SCAN run on BiSbSe₂Te, 2D sheet finished: E_vac − E_VBM = 5.87 eV
DFT (LDA) run on ordered InSe₀.₇₅S₀.₂₅ (Cm, no. 8), 2D sheet, 1 monolayer (remark: doubtful) finished: E_vac − E_VBM = 6.26 eV
DFT (PBE) run on (100) ordered Sn₀.₂₅Si₀.₂₅Ge₀.₅ surface (Pmn2₁, no. 31), 8.2 Å film with H-terminated surfaces finished: E_vac − E_VBM = 4.56 eV
HSE06@PBE run on ordered Hf₀.₅Zr₀.₅S₂ (P2₁/m, no. 11), 2D sheet, 2-layer-thick film finished: E_vac − E_VBM = 6.89 eV
hybrid DFT (HSE06) run on AuBr (P4₂/ncm, no. 138), 2D sheet, 2-layer-thick film finished: E_vac − E_VBM = 6.03 eV
HSE06@PBE run on Ga₆Te₃SeS₂, 2D sheet (remark: doubtful) finished: E_vac − E_VBM = 5.72 eV
PBE0@PBE run on (110) beta-cristobalite SiO₂ surface (I4̄2d, no. 122), 5.3-Å-thick slab finished: E_vac − E_VBM = 9.14 eV [lab value: SiO2 (amorphous): ionisation energy = 9.4 eV]
rev-vdW-DF2 run on pyrochroite H₂MnO₂, 2D sheet, 1 monolayer (remark: not the ground state) finished: E_vac − E_VBM = 2.14 eV
DFT (PBEsol) run on SnGe5 (Imm2), (010) surface, 12.4 Å film, hydrogen-capped finished: E_vac − E_VBM = 4.18 eV
PBE+D3 run on BaSrBi (Imm2), (100) surface, 5.1 Å film finished: E_vac − E_VBM = 0.60 eV
DFT (r2SCAN) run on (112̄0) InGaZnO₄ surface (R3m, no. 160), 6.7-Å-thick slab finished: E_vac − E_VBM = 6.51 eV
r2SCAN+rVV10 run on rutile HfO2 (P42/mnm), (110) surface, 10.4 Å film finished: E_vac − E_VBM = 7.21 eV
r2SCAN+D3(BJ) run on (112̄0) In₂AlP₂As surface (P3m1, no. 156), 10.4-Å-thick slab finished: E_vac − E_VBM = 5.52 eV
optB86b-vdW run on BiSbTe₃ (R3m, no. 160), 2D sheet, 3-layer-thick film (remark: doubtful) finished: E_vac − E_VBM = 4.93 eV
hybrid DFT (HSE06) run on (112̄0) ZnGeN₂ surface (R3m, no. 160), 8.1-Å-thick slab finished: E_vac − E_VBM = 6.17 eV
DFT (PBEsol) run on (110) zinc-blende MgO surface, 8.2-Å-thick slab finished: E_vac − E_VBM = 5.49 eV [lab value: MgO (Fm-3m): ionisation energy = 6.7 eV (MIES)]
DFT (PBEsol) run on ordered GeSe₀.₇₅S₀.₂₅, 2D sheet finished: E_vac − E_VBM = 4.35 eV
DFT (PBE) run on (112̄0) GaAlO₃ surface (R3̄, no. 148), 4.9-Å-thick slab finished: E_vac − E_VBM = 6.75 eV
PBE+D3 run on ordered Sb₂Se₁.₅Te₁.₅ (C2/m, no. 12), 2D sheet, 2-layer-thick film finished: E_vac − E_VBM = 4.76 eV
DFT (r2SCAN) run on (112̄0) ScZnInO₄ surface (R3m, no. 160), 5.1-Å-thick slab finished: E_vac − E_VBM = 5.59 eV
hybrid DFT (HSE06) run on (112̄0) AlBN₂ surface (P3m1, no. 156), 4.3-Å-thick slab finished: E_vac − E_VBM = 5.72 eV
DFT (PBE) run on HfSnPt₂S₈, 2D sheet finished: E_vac − E_VBM = 6.26 eV
DFT (PBE) run on (010) ordered Cd₀.₅Zn₀.₅O surface (Pmc2₁, no. 26), 18.2-Å-thick slab finished: E_vac − E_VBM = 5.50 eV
DFT (r2SCAN) run on cubic BaCl2 (Fm-3m), (110) surface, 12.9 Å film finished: E_vac − E_VBM = 6.43 eV